DFT results

ωB97M-V//ωB97X-D3(BJ) gives the reactant complex of the gas-phase ligand exchange Al(CH3CH(CH3)O)(CH3)2 + BH3 → AlH(CH3CH(CH3)O)(CH3) + BH2CH3 (singlet) (remark: not checked against measurements) a 298 K enthalpy referenced to the isolated reactants of -152.1 kJ mol⁻¹.